Experimentally, unstrained CrS (C2/c) has an ordered moment of 3.4 μB (for Cr, 77 K). When NiAs-type CrS (using the NbS cell parameters) is calculated with MVS, the electronic DOS in a window of about ±0.2 eV centered on the Fermi energy is 0.461 states/eV per atom, the Fermi-surface average of v_F is 3.046 10⁵ m/s, the near-E_F spin polarization is 52.45 % and the maximum site-projected spin moment is 3.778 Bohr magnetons.
We ran HSEsol on La2Ir3CuGa4 (P-4m2) and found that its electronic DOS in a window of about ±0.2 eV centered on the Fermi energy is 0.569 states/eV per atom.
We ran DFT-LDA on Ca2Ag4Zn3Ga (P-4m2) (remark: doubtful) and found that its electronic DOS in a window of about ±0.2 eV centered on the Fermi energy is 0.413 states/eV per atom.
When GeS (Imma) (under an applied pressure of 6 GPa) is calculated with vdW-DF-cx, the electronic DOS in a window of about ±0.2 eV centered on the Fermi energy is 0.082 states/eV per atom.
We ran HSE06 hybrid DFT on CuF2 (P42/mnm) and found that its electronic DOS in a window of about ±0.2 eV centered on the Fermi energy is 0.460 states/eV per atom.
We ran HSE06 hybrid DFT on ScAl2 (P6/mmm) and found that its electronic DOS in a window of about ±0.2 eV centered on the Fermi energy is 0.295 states/eV per atom and its Fermi-surface average of v_F is 7.301 10⁵ m/s.
When FePd6Ni2 (Fmmm) (-1.2% isotropic strain within the (001) plane) is calculated with BEEF-vdW, the electronic DOS in a window of about ±0.2 eV centered on the Fermi energy is 0.840 states/eV per atom, the near-E_F spin polarization is -61.06 % and the maximum site-projected spin moment is 3.157 Bohr magnetons.
We ran vdW-DF-cx on CaLaIr4As4 (P4/mmm) (+3% biaxial strain in the (001) plane) and found that its electronic DOS in a window of about ±0.2 eV centered on the Fermi energy is 0.640 states/eV per atom.
When AgGaS2 (R-3m) is calculated with DFT (PBEsol), the electronic DOS in a window of about ±0.2 eV centered on the Fermi energy is 0.158 states/eV per atom and the Fermi-surface average of v_F is 3.826 10⁵ m/s.
When TaS2 (R-3m) (under an applied pressure of 0.5 GPa) is calculated with r2SCAN+D3(BJ), the electronic DOS in a window of about ±0.2 eV centered on the Fermi energy is 0.502 states/eV per atom.
When Al4N2AsSb (Pmm2) (under biaxial strain of +2% in the (100) plane, other dimensions fixed) is calculated with DFT (PBEsol), the electronic DOS in a window of about ±0.2 eV centered on the Fermi energy is 0.238 states/eV per atom.
We ran TPSS on Zr2CoNi (Amm2) (uniaxial [001] strain of -2%) and found that its electronic DOS in a window of about ±0.2 eV centered on the Fermi energy is 0.850 states/eV per atom and its Fermi-surface average of v_F is 3.019 10⁵ m/s.